DFT results

With r²SCAN, we obtain for K2ZnSi2O6 (C2221) (at 600 K) an upper cut-off frequency enclosing 50% of the integrated spectral thermal conductivity κ(ω) of 68 cm-1 and an upper cut-off frequency enclosing 90% of the integrated spectral thermal conductivity κ(ω) of 561 cm-1.
Calculations on hexagonal Ba3N2Sb2Sr3 (#194) with r2SCAN+rVV10 (remark: has imaginary modes; without LO-TO splitting) yield a top zone-centre optical mode of 420 cm-1.
Calculations on Y2RuO6 (P21/c) with r²SCAN yield an enthalpy of formation of -2.5 eV per atom.
With r²SCAN, we obtain for tetragonal NiPTa4 (#124) a T_c assuming an effective Coulomb repulsion μ* of 0.10 of 2.1 K and a T_c assuming an effective Coulomb repulsion μ* of 0.16 of 0.60 K.
With HSE06, we obtain for the S 2p3/2 core level of orthorhombic Ag2GeS3 (#36) a BE relative to the VBM of 160.97 eV.
Calculations on orthorhombic CoFeNiO4 (#74) with r2SCAN+U (remark: without LO-TO splitting) yield a top zone-centre optical mode of 704 cm-1.
With r2SCAN+SOC, we obtain for mobile electrons in tetragonal Cu2O2ScSe2Y (#99) (remark: The undoped crystal's own electrons and holes change the coefficient by 10 μV/K or more up to 10¹⁸ per cm³ at 900 K, and the second set's often at heavier doping and lower temperature too. Those values hang on the gap, and on giving electrons and holes the same relaxation time. r2SCAN usually makes a gap too narrow. HSE06 gives these bands a gap of 2.10 eV) a Seebeck coefficient at 300 K and a carrier concentration of 1e+18 cm⁻³ of -577 μV K⁻¹, a Seebeck coefficient at 300 K and a carrier concentration of 1e+19 cm⁻³ of -379 μV K⁻¹, a Seebeck coefficient at 300 K and a carrier concentration of 1e+20 cm⁻³ of -185 μV K⁻¹ and a Seebeck coefficient at 300 K and a carrier concentration of 1e+21 cm⁻³ of -41 μV K⁻¹.
Calculations on mobile electrons in cubic AlBBe (#216) with r2SCAN+SOC (remark: The undoped crystal's own electrons and holes change the coefficient by 10 μV/K or more up to 10¹⁹ per cm³ at 300 K, up to 10²⁰ at 600 K and up to 10²⁰ at 900 K, and the second set's often at heavier doping and lower temperature too. Those values, of which some even have their sign reversed, hang on the gap, and on giving electrons and holes the same relaxation time. r2SCAN can close a real gap. HSE06 gives these bands a gap of 0.24 eV) yield a Seebeck coefficient at 300 K and a carrier concentration of 1e+18 cm⁻³ of 20 μV K⁻¹, a Seebeck coefficient at 300 K and a carrier concentration of 1e+19 cm⁻³ of -19 μV K⁻¹, a Seebeck coefficient at 300 K and a carrier concentration of 1e+20 cm⁻³ of -82 μV K⁻¹ and a Seebeck coefficient at 300 K and a carrier concentration of 1e+21 cm⁻³ of -24 μV K⁻¹.